Compound & Symmetry & Case & Functional & Result \\
\hline
PtAu3In2 & C2/m & (100) surface, 6.3 Å film & DFT (PBEsol) & density of states N(E) averaged over approximately E$_F$ ± 0.2 eV 0.435 states/eV per atom \\
trigonal Sc$_2$AuGa$_3$ & P3m1 & neutral interstitial Sc, calculated in a cell of 36 atoms & DFT (PBEsol) & density of states N(E) averaged over approximately E$_F$ ± 0.4 eV 0.425 states/eV per atom \\